With r²SCAN, we obtain for alpha-quartz SiO2 (+2% biaxial strain parallel to (0001)) a lowest optical phonon at the zone centre (negative if imaginary) of 118.3 cm⁻¹, a mean lattice thermal conductivity at 300 K of 4.839 W/(m K), a lattice thermal conductivity across the c axis at 300 K of 4.056 W/(m K), a lattice thermal conductivity along the c axis at 300 K of 6.405 W/(m K) and a mean lattice thermal conductivity at 300 K with a single isotope of each element of 4.850 W/(m K). Measurements on unstrained SiO2 (quartz, P3121) find a thermal conductivity of 6.69 W/(m K) (single crystal, in the basal plane, 273 to 290 K) and a thermal conductivity of 12 W/(m K) (along c, normal conditions). Measurements on unstrained SiO2 (α-quartz, P3121) find a thermal conductivity of 7.7 W/(m K) (295 K).
Calculations on ordered InAs0.8Sb0.2 (space group R3m) (external pressure of 1 GPa) with PBEsol yield a lowest optical phonon at the zone centre (negative if imaginary) of 25.95 cm⁻¹.
Calculations on L12 TaIr3 with PET-MAD-S 1.6 (machine-learned potential) yield a lowest optical phonon at the zone centre (negative if imaginary) of 134.4 cm⁻¹.
With HSE06, we obtain for CuIn2SnBi (space group P3m1) a lowest optical phonon at the zone centre (negative if imaginary) of 47.90 cm⁻¹.
Calculations on MgCu4S3Te2 (space group R3m) with MACE-MPA-0 (machine-learned potential) yield a lowest optical phonon at the zone centre (negative if imaginary) of 20.79 cm⁻¹.
Calculations on ordered Mg0.75Hg0.25S (space group Cmmm) ([100], [010] shear strain component = +1.8%) with r²SCAN yield a lowest optical phonon at the zone centre (negative if imaginary) of 64.37 cm⁻¹.
Calculations on SnMoGe2 (space group Pmc21) (at the lattice parameters of SnPbGe2) with r²SCAN yield a lowest optical phonon at the zone centre (negative if imaginary) of 42.24 cm⁻¹.
Calculations on TaCuSn (space group P63/mmc) with LDA yield a lowest optical phonon at the zone centre (negative if imaginary) of 69.08 cm⁻¹.